DFT results

crystal, symmetry, method, result, experiment
CaP, P-62m, r²SCAN+rVV10, density 2.47 g/cc; decomposition energy (negative if stable) -29 meV per atom; E_coh 4.17 eV/atom, -
alpha-BaZn2As2, "Pnma, #62", r²SCAN+rVV10, density 6.09 g/cc; decomposition energy (negative if stable) -121 meV per atom; E_coh 3.18 eV/atom, -
Pd2P2O7, C2/c, r2SCAN meta-GGA, density 4.61 g/cc; decomposition energy (negative if stable) -2 meV per atom; E_coh 4.81 eV/atom, -
FeCrO3, "R3c, #161", r2SCAN meta-GGA, density 5.29 g/cc; decomposition energy (negative if stable) 11 meV per atom; E_coh 5.39 eV/atom, FeCrO3 (R-3c): density = 5 g/cm³
Ca2MgPd2, "Immm, #71", r2SCAN meta-GGA, density 4.65 g/cc; decomposition energy (negative if stable) -13 meV per atom; E_coh 3.47 eV/atom; electronic density of states at the Fermi level N(EF) 0.41 per eV per atom, -
Ag2ZnSnTe4, I-4, r²SCAN+rVV10, density 5.98 g/cc; decomposition energy (negative if stable) 18 meV per atom; E_coh 2.92 eV/atom, -
La2Au2Cd, "P4/mbm, #127", r2SCAN meta-GGA, density 9.77 g/cc; decomposition energy (negative if stable) -5 meV per atom; E_coh 3.96 eV/atom; electronic density of states at the Fermi level N(EF) 0.81 per eV per atom, -
MgGa2S4, I-4, r²SCAN+rVV10, density 3.17 g/cc; decomposition energy (negative if stable) 13 meV per atom; E_coh 3.96 eV/atom, -
Hg-1212 (Ba2CaCu2HgO6), -, r2SCAN meta-GGA, density 6.41 g/cc; decomposition energy (negative if stable) 0 meV per atom; E_coh 4.51 eV/atom, -
CoCr2O4 spinel, -, r²SCAN+U, density 5.18 g/cc; decomposition energy (negative if stable) -81 meV per atom, density = 5.14 g/cm³ (298 K)
V3CAs, "Cmcm, #63", DFT (PBEsol), density 6.79 g/cc; decomposition energy (negative if stable) -3 meV per atom; electronic density of states at the Fermi level N(EF) 0.76 per eV per atom, -
LiVF3, "R3c, #161", r²SCAN+U, density 3.51 g/cc; decomposition energy (negative if stable) 23 meV per atom, -
ZnMnF5, "C2/c, #15", r²SCAN+U, density 4.04 g/cc; decomposition energy (negative if stable) 34 meV per atom, -
CaLa2CoO6, "P21/c, #14", r²SCAN+rVV10, density 6.20 g/cc; E_coh 6.16 eV/atom, -
ZnPdTeO6, "P-31c, #163", r²SCAN+rVV10, density 6.62 g/cc; decomposition energy (negative if stable) -7 meV per atom; E_coh 3.92 eV/atom, -
orthorhombic Ca2Ge, -, r2SCAN meta-GGA, density 3.05 g/cc; decomposition energy (negative if stable) -75 meV per atom; E_coh 3.41 eV/atom, -